Simulation summary

Within PBEsol, CdHg₂SeO₆(100) surface [P-1, no. 2] (11.9-Å-thick slab) is found to have a theoretical band gap of 1.36 eV.
HfZrBi [Pnma, no. 62] was studied in PBEsol, where its theoretical band gap equals 0.00 eV.
Within HSE12, CoCuSnBi(11-20) surface [P3m1, no. 156] (8.1-Å-thick slab) is found to have a theoretical band gap of 0.00 eV.
Within HSE06, TaRu₂Ge(100) surface [I4/mmm, no. 139] (8.3-Å-thick slab) is found to have a theoretical band gap of 0.00 eV.
LiYbPb [P-6m2] was studied in HSE06, where its theoretical band gap equals 0.00 eV.
HfZr₂Co₃(10-10) surface [P-3m1, no. 164] (11.5-Å-thick slab) was studied in HISS, where its theoretical band gap equals 0.00 eV.
Mg₅Pt₂(001) surface [C2/c, no. 15] (3.7-Å-thick slab) was studied in HSE06, where its theoretical band gap equals 0.00 eV.
Within vdW-DF-cx, Ca₃InGa(001) surface [Cmcm, no. 63] (10.5-Å-thick slab) is found to have a theoretical band gap of 0.00 eV.